First-principles data

Calculations on a Ga atom (with a share of the trapped electrons; neighbours O at 1.84, 1.86 and 1.92 Å; nearest metal Ga at 2.42 Å; 2.21 Å from the defect) at an O vacancy (charge 0; the missing O was bonded to 3 Ga; nearest metals Ga at 1.7 Å, Ga at 2.2 Å, Ga at 2.2 Å, Ga at 3.4 Å and Ga at 3.5 Å) in amorphous In-Ga oxide (In:Ga = 1:5) with DFT-r2SCAN (remark: such values missed their lab check; a learned potential made the glass; includes a lasting rearrangement of the glass) yield a quadrupole coupling C_Q of ⁷¹Ga of -26.7 MHz and a field-gradient asymmetry η of 0.43.